Computed values

| Compound | Symmetry | Case | Method | Remark | Result |
|---|---|---|---|---|---|
| InGaZnO4 | P2/m | Se_O, cation-ordered structure, lowest-energy configuration for each charge state | HSE06 | its two charges lie on unlike sites or axes; not checked against measurements | thermodynamic transition level ε(+2/0) relative to the valence band maximum at a hydrostatic volumetric strain of -1.5% 1.180 eV; thermodynamic transition level ε(+2/0) relative to the valence band maximum at a hydrostatic volumetric strain of +1.5% 1.265 eV; Fermi level above E_V at which the stable charge state changes between +2 and 0, with -2% biaxial strain in the (001) plane 1.286 eV; Fermi level above E_V at which the stable charge state changes between +2 and 0, with +2% biaxial strain in the (001) plane 1.224 eV; defect level E(+2/0) − E_v, uniaxially stressed along [100] to -1% strain 1.217 eV; defect level E(+2/0) − E_v, uniaxially stressed along [100] to +1% strain 1.213 eV |
| gas-phase reaction Al(N(CH3)2)2(iPr-amd) → Al(CH3CH(CH3)NC(CH2)NCH(CH3)CH3)(N(CH3)2) + HN(CH3)2 | - | iPr-amd: N,N'-diisopropylacetamidinate | r²SCAN+rVV10//PBE0-D3(BJ) | the same calculation in ωB97M-V missed its lab check on main-group barriers; the saddle lies below the separated products | activation enthalpy of an individual reaction step at 298 K 156.1 kJ mol⁻¹ |
| polar orthorhombic HfO2(111) thin film (space group Pca2_1) with silicon-terminated NiSi2(111) top and bottom electrodes shorted together | - | film thickness 6 cation planes, fluorite-structured NiSi2 strained in-plane to match the film, atomically sharp interfaces, single-domain state, P measured from cubic fluorite | r²SCAN+rVV10 | not checked against measurements; the electrode is strained by up to 6.5% | polarisation along the film normal at mid-thickness as a proportion of its bulk value 116 % |
| Si0.5Ge0.5(100)-(2×1):H (1 H per dimer atom) | - | reaction Ge-H* + SiH3Me → Ge-SiH2Me* + H2 (SiH3Me = methylsilane), 1.22 nm² slab cell, gas phase at 10 Pa | transition-state theory on ωB97M-V//r²SCAN+rVV10 | r2SCAN+rVV10 missed its lab check on sticking probabilities; one random arrangement of the alloy | log10 of the site-normalised net rate (s⁻¹) at 150 °C, parallel reactions not considered -22.3; log10 of the site-normalised net rate (s⁻¹) at 250 °C, parallel reactions not considered -17.7; log10 of the site-normalised net rate (s⁻¹) at 350 °C, parallel reactions not considered -14.5; log10 of the site-normalised net rate (s⁻¹) at 450 °C, parallel reactions not considered -12.2 |